Computed values

Formula & Case & Method & Remark & Result \\
\hline
step Ru(acac)2(CO)$_2$* → Ru(acac)2(CO)* + CO* on the (0001) face of ruthenium precovered by 13.2 Al atoms per nm² & 1.59 nm² cell, acac: acetylacetonate & harmonic transition-state theory on RPBE//rev-vdW-DF2 & the barrier may be far too high, as the path may not begin at the reactant's lowest pose; the surface itself rearranges; the search may have missed a lower arrangement of the layer; may be too fast, as any rise to the separated fragments isn't counted & log10 of the reaction probability per collision from the gas (300 °C) -21.1 \\
HCHO* → CH$_2$* + O* step on an Rh(111) slab with 2.5 Me-amd per nm² already adsorbed & 1.57 nm² cell, Me-amd: N,N'-dimethylacetamidinate & harmonic transition-state theory on optB88-vdW//rev-vdW-DF2 & the same calculation in rev-vdW-DF2 missed its lab check on clean surfaces' barriers; any barrier to entering the layer is left out & log10 of the reaction probability per collision from the gas (300 °C, if the layer doesn't block it) -3.3 \\